First-principles data

rev-vdW-DF2 run on Al(N(CH3)2)Cl2 fragment on the aluminum/Ni-terminated NiAl(110) surface finished: shortest Al-Ni distance (adsorbate Al, surface Ni) = 2.34 Å, minimum Al-Al bond length between adsorbate and surface = 2.89 Å, shortest N-Al distance (adsorbate N, surface Al) = 2.05 Å, shortest Cl-Al distance (adsorbate Cl, surface Al) = 2.54 Å, Al–N bond distance in the adsorbate = 1.96 Å, longest C-N bond length in the adsorbate = 1.49 Å